Calculated properties

According to r2SCAN, intermetallic MnCo5Al4 in P4/mmm has a distance between the nearest cobalt and aluminum atoms of 2.44 Å and a distance between the nearest manganese and cobalt atoms of 2.47 Å.
At the r2SCAN level, intermetallic Pd5In in P-62m shows a shortest Pd–Pd distance of 2.78 Å and a distance between the nearest palladium and indium atoms of 2.80 Å.
According to r2SCAN+rVV10, intermetallic CaInBi2 in P4/mmm has a shortest Bi–Bi distance of 3.14 Å and a distance between the nearest calcium and indium atoms of 3.30 Å.
According to r2SCAN, intermetallic HfGaSn in Cmcm has a shortest Ga–Ga distance of 2.57 Å, a shortest Sn–Sn distance of 2.87 Å and a distance between the nearest hafnium and gallium atoms of 2.92 Å.
According to r2SCAN, intermetallic Mg4CdIn3 in P4/mmm has a distance between the nearest magnesium and cadmium atoms of 3.06 Å and a distance between the nearest magnesium and indium atoms of 3.16 Å.
At the r2SCAN level, CsTa2(P3O10)(PO4)2 in P-1 shows a distance between the nearest phosphorus and oxygen atoms of 1.46 Å, a distance between the nearest tantalum and oxygen atoms of 1.91 Å and a distance between the nearest cesium and oxygen atoms of 3.13 Å.
According to r2SCAN, Ca3SiN in Pm-3m has a distance between the nearest calcium and nitrogen atoms of 2.39 Å and a distance between the nearest calcium and silicon atoms of 3.38 Å.
At the r2SCAN level, inverse Heusler Fe2CoGa shows a distance between the nearest cobalt and gallium atoms of 2.48 Å, a distance between the nearest iron and cobalt atoms of 2.48 Å and a shortest Fe–Fe distance of 2.48 Å.
According to r2SCAN, intermetallic MnZn5 in Amm2 has a distance between the nearest manganese and zinc atoms of 2.67 Å and a shortest Zn–Zn distance of 2.67 Å.
According to r2SCAN, intermetallic YMgZn in P6_3/mmc has a distance between the nearest yttrium and zinc atoms of 2.90 Å and a shortest Mg–Mg distance of 3.06 Å.
According to r2SCAN, GaAl3 in I4/mmm has a shortest Al–Al distance of 2.83 Å and a distance between the nearest gallium and aluminum atoms of 2.83 Å.
At the r2SCAN+rVV10 level, C12H14N6Ni in P-1 shows a distance between the nearest nitrogen and hydrogen atoms of 1.03 Å, a distance between the nearest carbon and hydrogen atoms of 1.08 Å, a distance between the nearest carbon and nitrogen atoms of 1.16 Å, a shortest C–C distance of 1.39 Å and a distance between the nearest nickel and carbon atoms of 1.83 Å.
At the r2SCAN+rVV10 level, Rb2CuFeSe4 (rubidium copper iron selenide) in Fddd shows a distance between the nearest iron and selenium atoms of 2.31 Å, a distance between the nearest copper and selenium atoms of 2.38 Å and a distance between the nearest rubidium and selenium atoms of 3.43 Å.
At the r2SCAN+rVV10 level, Cu2IBr4 in P1 shows a distance between the nearest copper and bromine atoms of 2.33 Å, a distance between the nearest iodine and bromine atoms of 2.59 Å and a distance between the nearest copper and iodine atoms of 2.66 Å.
At the r2SCAN+rVV10 level, C4H16Cl4CuN6 in C2/c shows a distance between the nearest nitrogen and hydrogen atoms of 1.01 Å, a distance between the nearest carbon and hydrogen atoms of 1.09 Å, a distance between the nearest carbon and nitrogen atoms of 1.33 Å and a distance between the nearest copper and chlorine atoms of 2.25 Å.
According to r2SCAN+rVV10, AgCd2GaSe4 (silver cadmium gallium selenide) in Cm has a distance between the nearest gallium and selenium atoms of 2.36 Å, a distance between the nearest cadmium and selenium atoms of 2.56 Å and a distance between the nearest silver and selenium atoms of 2.61 Å.
According to r2SCAN, NbNi14Si (niobium nickel silicide) in P4/mmm has a shortest Ni–Ni distance of 2.44 Å, a distance between the nearest nickel and silicon atoms of 2.48 Å and a distance between the nearest niobium and nickel atoms of 2.49 Å.
At the r2SCAN level, Sc4AsTe3 in I4/mmm shows a distance between the nearest scandium and arsenic atoms of 2.61 Å and a distance between the nearest scandium and tellurium atoms of 2.88 Å.
At the r2SCAN level, intermetallic IrCuGa in P-6m2 shows a distance between the nearest copper and gallium atoms of 2.35 Å and a distance between the nearest iridium and copper atoms of 2.73 Å.
According to r2SCAN, Ti4InC2Bi in P-6m2 has a distance between the nearest titanium and carbon atoms of 2.14 Å, a distance between the nearest titanium and bismuth atoms of 3.02 Å and a distance between the nearest titanium and indium atoms of 3.03 Å.
According to r2SCAN+rVV10, GeVTe3 in R-3 has a shortest Ge–Ge distance of 2.39 Å, a distance between the nearest germanium and tellurium atoms of 2.58 Å and a distance between the nearest vanadium and tellurium atoms of 2.80 Å.
At the r2SCAN level, intermetallic La2InSn2 in P4/mbm shows a shortest Sn–Sn distance of 2.89 Å, a distance between the nearest indium and tin atoms of 3.17 Å and a distance between the nearest lanthanum and tin atoms of 3.25 Å.
According to r2SCAN+rVV10, C24H20I2N4O10 in P-1 has a distance between the nearest hydrogen and nitrogen atoms of 1.01 Å, a distance between the nearest hydrogen and oxygen atoms of 1.04 Å, a distance between the nearest carbon and hydrogen atoms of 1.08 Å, a distance between the nearest carbon and oxygen atoms of 1.22 Å, a distance between the nearest oxygen and nitrogen atoms of 1.23 Å and a shortest C–C distance of 1.34 Å.
According to r2SCAN, Ba2CaRuO6 (barium calcium ruthenium oxide) in Fm-3m has a distance between the nearest ruthenium and oxygen atoms of 1.91 Å, a distance between the nearest calcium and oxygen atoms of 2.26 Å and a distance between the nearest barium and oxygen atoms of 2.95 Å.
According to r2SCAN, SrYSi2 (strontium yttrium silicide) in Amm2 has a shortest Si–Si distance of 2.47 Å, a distance between the nearest yttrium and silicon atoms of 3.04 Å and a distance between the nearest strontium and silicon atoms of 3.13 Å.
According to r2SCAN, Ti3Ge (titanium germanide) in Pm-3m has a distance between the nearest titanium and germanium atoms of 2.83 Å and a shortest Ti–Ti distance of 2.83 Å.
According to r2SCAN+rVV10, ordered Hg0.5Cd0.5Se in Pmn2_1 has a distance between the nearest cadmium and selenium atoms of 2.64 Å and a distance between the nearest mercury and selenium atoms of 2.66 Å.
At the r2SCAN level, SrAu3Ge3 in P21/m shows a distance between the nearest gold and germanium atoms of 2.49 Å and a distance between the nearest strontium and germanium atoms of 3.17 Å.
According to r2SCAN, Zr3NbAl2 in P-3m1 has a distance between the nearest zirconium and aluminum atoms of 2.81 Å and a distance between the nearest zirconium and niobium atoms of 2.88 Å.
At the r2SCAN level, intermetallic YPt4CuGa2 in R-3m shows a distance between the nearest platinum and copper atoms of 2.50 Å, a distance between the nearest platinum and gallium atoms of 2.52 Å and a distance between the nearest yttrium and platinum atoms of 3.01 Å.
At the r2SCAN+rVV10 level, C30H22Br8Cd2N4O12 in P-1 shows a distance between the nearest hydrogen and oxygen atoms of 0.98 Å, a distance between the nearest hydrogen and carbon atoms of 1.07 Å, a distance between the nearest carbon and oxygen atoms of 1.23 Å, a distance between the nearest nitrogen and carbon atoms of 1.32 Å, a shortest C–C distance of 1.36 Å and a distance between the nearest carbon and bromine atoms of 1.88 Å.
According to r2SCAN+rVV10, TlSrHoCl6 (thallium strontium holmium chloride) in P-31c has a distance between the nearest holmium and chlorine atoms of 2.62 Å, a distance between the nearest strontium and chlorine atoms of 2.88 Å and a distance between the nearest thallium and chlorine atoms of 3.17 Å.